With PBE, we obtain for a nanosheet of zinc chloride (ZnCl2) (-2% biaxial strain in its plane) an ionisation energy of 7.74 eV.
Calculations on LaMnSbO6 in P-31c, trigonal with r²SCAN yield a maximum spin magnetic moment on a single atom of 2.880 μ_B.